First-principles data

hexagonal VB$_2$, pressure: 15 GPa by PBEsol (remark: without LO-TO splitting) → highest-frequency Γ mode without LO–TO splitting 999 cm⁻¹
TaVN (P3m1), on the lattice of TaVC by PBEsol → average nearest-neighbour interatomic distance 2.064 Å, average N-site bond length (6 nearest neighbors) 2.087 Å
rock-salt CaTe (Fm-3m), at 0.5 GPa by PBEsol → average electron effective mass 0.32 m₀
AlBAs$_2$ (R3m) by PBE+D3(BJ) → volume per atom 18.2 Å3/atom